First-principles data

r2SCAN gives F solute at the bcc Mo Σ17(530)[001] STGB (interstitial, 3.46 solute atoms per nm²) (remark: the solute changed the boundary's structure) a minimum F-Mo distance of 2.21 Å, a Bader charge of the F solute of -0.82 e and a normal expansion relative to the clean grain boundary of 0.33 Å.